{"formula": "ordered Sr0.2Ca0.8NiBN", "sg": "#85", "xc": "r2SCAN+rVV10", "specific surface energy of the easiest face in its most favourable termination [J/m^2]": 0.87, "work function of the most stable termination of the lowest-energy surface [eV]": 1.72}